Simulation summary

Q: What does DFT-HSE06 give for Cs2AcYTe4 (Imm2)?
A: The calculated bandgap energy is 2.30 eV.

Task: estimate the DFT-r2SCAN result for rubidium on the barium site (next to 2 Ag and 10 Ga) in Ba2AgGa3 (Fmmm) (1 out of 8).
Answer: DOS near EF (about ±0.4 eV) 0.643 states/eV per atom

Q: What does r2SCAN+SOC give for the half-Heusler YbPdBi (110) surface (11.7 Å thick layer) (remark: doubtful)?
A: The work function Φ is 3.90 eV.

Task: estimate the DFT-PBEsol result for the wolframite-type GaTaO4 (010) surface (11.2 Å thick layer).
Answer: ionization potential (IP) 7.55 eV

Task: estimate the N12 result for La2Co2O5 (C2/c).
Answer: DOS near EF (about ±0.4 eV) 0.649 states/eV per atom, degree of spin polarisation around EF -71.52 % and largest on-site spin moment 1.952 Bohr magnetons

Task: estimate the r2SCAN+rVV10 result for a neutral chromium monovacancy (site 2 of 2) in MnCr2GeSe6 (R3) (simulation box of 30 atoms).
Answer: DOS near EF (about ±0.4 eV) 0.373 states/eV per atom, degree of spin polarisation around EF 45.51 %, net spin magnetisation per cell 25.64 Bohr magnetons and largest on-site spin moment 4.034 Bohr magnetons

Task: estimate the EV93 result for the Cr5Fe3 (010) surface (Cmmm) (9.9 Å thick layer) (remark: doubtful).
Answer: magnetic moment per atom 0.97 μB per atom

Task: estimate the HSE06+D3 result for MgPbBr4 (P2/m).
Answer: CBM effective mass 0.56 m_0

Task: estimate the DFT-r2SCAN result for a neutral tellurium-on-titanium antisite in ZrTiSe3Te (P3m1) (simulation box of 54 atoms).
Answer: DOS near EF (about ±0.4 eV) 0.248 states/eV per atom

Q: What does DFT-PBEsol give for the Ti2TaCo3 (101) surface (P4/mmm) (8.2 Å thick layer)?
A: The work function Φ is 3.87 eV.

Q: What does MVS give for TiMo3Se8 (P-6m2)?
A: The DOS near EF (about ±0.4 eV) is 0.151 states/eV per atom.

Q: What does DFT (LDA) give for calcium on the titanium site in TiCr2 (Fd-3m) (1 out of 8)?
A: The DOS near EF (about ±0.4 eV) is 0.906 states/eV per atom.